We ran PBEsol on CrAu5As (space group P4/mmm) (remark: not the ground state; doubtful) and found that its MCA energy (positive for easy-axis anisotropy) is 0.058 meV per atom and its K_MCA (> 0 for an easy axis) is 0.520 MJ/m³.
When Ni2B (space group I4/mcm) (+4.5% shear strain between [001] and [100]) is calculated with r2SCAN, the D(E) averaged from about 0.2 eV below to about 0.2 eV above EF is 0.583 states/eV per atom, the E(ε) − E(0) is 5.309 meV per atom and the shearing stress (τ) is 4.476 GPa.
When bcc Si is calculated with r2SCAN, the D(E) averaged from about 0.2 eV below to about 0.2 eV above EF is 0.416 states/eV per atom and the ⟨vF⟩ is 19.88 10⁵ m/s.
We ran PBEsol on manganese phosphide (Mn3P) (space group #63) (-0.8% uniaxial strain along [010]) and found that its maximum distance from Mn to its first-shell neighbors is 2.686 Å and its average lateral strain is 0.269 %.
When KTlInTiCl6 (space group R3) (+1% biaxial strain in the (11-20) plane) is calculated with HSE06, the maximum local spin moment is 0.878 Bohr magnetons, the E(ε) − E(0) is -0.513 meV per atom and the average in-plane normal stress (+ tensile, − compressive) is 0.162 GPa.
When Sr5Se4Te (space group #87) is calculated with HSE06, the computed Eg (direct) is 3.272 eV.
We ran r2SCAN on ScMnPd6 intermetallic (space group #123) and found that its E_f is -0.6 eV per atom.
We ran HSE06 on Si3Ge5O16 (space group #1) (at 3 GPa) and found that its electron effective mass is 0.45 m0.
We ran r2SCAN0 on corundum-type Mg4Ta2O9 (space group P-3c1) and found that its computed VBM–CBM gap is 7.0 eV.
When cesium zinc iodide (CsZn2I5) (space group #5) is calculated with GAM, the volume is 47 Å³ per atom.
When MgVCo4Ga2 (space group P4/mmm) (on the lattice of MgVRh4Ga2) is calculated with r2SCAN (remark: doubtful), the net spin moment is 0.4 μ_B/atom.
We ran PBEsol on sodium copper selenide (NaCuSe) (space group #67) and found that its isotropic aggregate VS is 1.297 km/s and its θD^el is 150.4 K.